formula	symmetry	case	theory	remark	result
MgScNO	P4/mmm	-2.4% uniaxial strain along [001]	LDA	-	energy difference ΔE with respect to the unstrained lattice 7.010 meV atom⁻¹; stress along the uniaxial loading direction (positive for tension) -9.421 GPa
inverse Heusler GaFeMn₂	No. 216	biaxially strained by -3% in the (001) plane, cell otherwise fixed	HSE06	doubtful	energy difference ΔE with respect to the unstrained lattice 14.84 meV atom⁻¹; direction-averaged in-plane stress σip (positive for tension) -5.536 GPa
B2 RuSi	-	-3.6% [111] uniaxial strain, lateral dimensions fixed	PET-OMAD-S (machine-learned potential)	-	energy difference ΔE with respect to the unstrained lattice 21.43 meV atom⁻¹; stress along the uniaxial loading direction (positive for tension) -16.75 GPa
Al₂In₂NP₃	No. 25	+3% [010] uniaxial strain, lateral dimensions fixed	PBEsol	-	energy difference ΔE with respect to the unstrained lattice 8.677 meV atom⁻¹; stress along the uniaxial loading direction (positive for tension) 4.653 GPa
Li₃PTeSe₃	No. 8	biaxially strained by +1.5% in the (100) plane, cell otherwise fixed	BLYP	-	energy difference ΔE with respect to the unstrained lattice 1.758 meV atom⁻¹; direction-averaged in-plane stress σip (positive for tension) 0.752 GPa
ordered Ga₀.₅Al₀.₅N	No. 129	biaxial ε∥ = +1.6%, (001) plane	PBEsol	-	energy difference ΔE with respect to the unstrained lattice 5.296 meV atom⁻¹; direction-averaged in-plane stress σip (positive for tension) 6.148 GPa
NbVO5	Ama2	+1.2% biaxial strain in the (001) plane	PBEsol	-	energy difference ΔE with respect to the unstrained lattice 0.942 meV atom⁻¹; direction-averaged in-plane stress σip (positive for tension) 0.633 GPa
Ga₂Ru	No. 70	biaxial ε∥ = +2%, (100) plane	PBEsol	-	energy difference ΔE with respect to the unstrained lattice 12.18 meV atom⁻¹; direction-averaged in-plane stress σip (positive for tension) 6.752 GPa